Within r²SCAN, a (100)-oriented surface of Sc2Mn2Ga2C (C2/m) (thickness t = 4.3 Å) is found to have a net moment of 1.1 μB/atom.
A (110)-oriented surface of Cr3Ru (P4/mmm) (thickness t = 4.0 Å) was studied in PBEsol (remark: doubtful), where its net moment equals 0.3 μB/atom.
A (101) film of MnFe2Al3 (about 8 Å thick ({310} on the underlying cubic axes)) was studied in r²SCAN (remark: doubtful), where its net moment equals 0.7 μB/atom.
A (110)-oriented surface of eta-Mn3N2 (I4/mmm) (thickness t = 7.9 Å) was studied in HSE06 (remark: not the ground state), where its net moment equals 2.5 μB/atom.
Within r²SCAN, a (10-10)-oriented surface of CoPtCu4 (P-3m1) (thickness t = 13.5 Å) is found to have a net moment of 0.3 μB/atom.
Within MS1, HfTaCrN3 (C2/m) is found to have a net moment of 0.4 μB/atom.
Within optB88-vdW, Pt2Ni3 (I4/mmm) is found to have a net moment of 0.5 μB/atom.
The (10-10) surface of RuCo3 (P-3m1) (8.9 Å film) was studied in PBEsol, where its net moment equals 1.2 μB/atom.
Within PBEsol, a (11-20)-oriented surface of ordered MnAs0.5Sb0.5 (P-6m2) (thickness t = 3.7 Å) is found to have a net moment of 1.3 μB/atom.
UVMoO6 (Cm) was studied in HSE06, where its net moment equals 0.6 μB/atom.
Within r²SCAN, a (101) thin film of Zr3Fe2Au (~9 Å thick, indexed on the ordered crystal's axes, outermost Fe replaced by Ru) is found to have a net moment of 0.3 μB/atom.
The (111) surface of Rb2MnI6 (Fm-3m) (12.8 Å film) was studied in HSE06, where its net moment equals 0.3 μB/atom.
Pd3NiZn2 (Cmmm) was studied in PBEsol, where its net moment equals 0.1 μB/atom.
A (110)-oriented surface of Rb2Co2NiS4 (Fmmm) (thickness t = 4.9 Å) was studied in r2SCAN+rVV10, where its net moment equals 0.4 μB/atom.
A (100)-oriented surface of Fe5Ni7 (C2/m) (thickness t = 5.3 Å) was studied in PBEsol, where its net moment equals 1.6 μB/atom.
Within HSE06, a (110)-oriented surface of ZrNb4Mn5 (P4/mmm) (thickness t = 6.5 Å) is found to have a net moment of 0.8 μB/atom.